Task: estimate the DFT (PBEsol) result for the orthorhombic PtVB₃ (010) surface (space group Cmcm).
Answer: work function 5.4 eV

Task: estimate the HSE06 hybrid DFT result for orthorhombic Ba₂Ge (space group Pnma).
Answer: calculated least direct gap 0.31 eV and calculated band gap with spin-orbit coupling 0.32 eV

Q: What does HSE06 hybrid DFT give for Pd3TeO6 (space group Ia-3)?
A: The calculated band gap is 0.6 eV.

Q: What does r²SCAN+U+rVV10 give for Co5(TeO6)(TeO3)2 (space group P3)?
A: The exfoliation energy is 20.0 meV/Å².

Q: What does G₀W₀@r²SCAN give for NaTaO3 (space group R-3)?
A: The calculated excess of the least direct gap over the band gap by G0W0, before the exciton is 0.04 eV.

Q: What does r2SCAN meta-GGA give for Ni2IrGe3 (space group Cmmm)?
A: The net moment is 0.0 μB per atom.

Measurements on Zr3N4 (cubic (c-Zr3N4), I-43d) find a band gap of 1.6 eV.
Q: What does HSE06 hybrid DFT give for Zr3N4 (space group Pnma)?
A: The calculated least direct gap is 0.64 eV.

Q: What does r2SCAN meta-GGA give for tetragonal GaSr₁₀Ge₅ (space group I422)?
A: The largest atomic moment is 0.42 μB, the magnetisation is 0.02 T, the size of the spin polarisation at Fermi level is 70 % and the lead of parallel spins over the best other order is 15.6 meV per magnetic atom.

Q: What does r²SCAN+rVV10 give for trigonal Sc₂PdTe₂ (space group P-3m1)?
A: The net moment is 0.0 μB per atom.

Task: estimate the r2SCAN meta-GGA result for tetragonal ordered Zr₂Se₀.₅S₀.₅ (space group P4mm).
Answer: shear modulus 49 GPa and Young's modulus 126 GPa

Task: estimate the r2SCAN meta-GGA result for monoclinic SFWO (space group P2₁/c).
Answer: density 6.86 g/cm³, energy above competing phases 6 meV/atom, cohesive energy 6.00 eV/atom and states at Fermi level 0.19 per eV per atom

Task: estimate the r2SCAN meta-GGA result for cubic PtNi₇ (space group Fm-3m).
Answer: net moment 0.7 μB per atom

Task: estimate the r2SCAN meta-GGA result for the (01-12) surface of Zr2Rh2N (space group P-3m1).
Answer: work function 3.5 eV

Q: What does r2SCAN meta-GGA give for the (100) surface of CsTaTeO6 (space group Imma) (remark: may be polar)?
A: The surface energy is 1.2 J/m².

Task: estimate the r²SCAN+rVV10 result for orthorhombic AcSCl (space group Pbca).
Answer: density 5.34 g/cm³, energy above competing phases 23 meV/atom and cohesive energy 5.46 eV/atom

Q: What does r²SCAN+rVV10 give for Ag2AuIn3O6 (space group C2/m)?
A: The calculated band gap is 0.6 eV.